First-principles data

formula & theory & remark & result \\
\hline
the reaction CH3CH2OH* → CH2CH2OH* + H* on Ru(0001) & harmonic transition-state theory on rev-vdW-DF2 & this method missed its lab check on barriers & log10 of the forward rate constant in s⁻¹ at 200 °C 7.1; log10 of the forward rate constant in s⁻¹ at 300 °C 7.9; log10 of the forward rate constant in s⁻¹ at 400 °C 8.5; log10 of the reverse rate coefficient in s⁻¹ per surface site at 300 °C, for unit coverages of the reacting species 5.8; reactive sticking coefficient at 300 °C (log10) -1.5 \\
reaction MoCp(CO)* → Mo(CO)* + (Cp)* on Mo(111) & harmonic transition-state theory on r2SCAN+rVV10//rev-vdW-DF2 & the same calculation in rev-vdW-DF2 missed its lab check on barriers & log10 of the forward rate constant in s⁻¹ at 200 °C 5.6; log10 of the forward rate constant in s⁻¹ at 300 °C 6.9; log10 of the forward rate constant in s⁻¹ at 400 °C 7.7; log10 of the reverse rate coefficient in s⁻¹ per surface site at 300 °C, for unit coverages of the reacting species 8.6 \\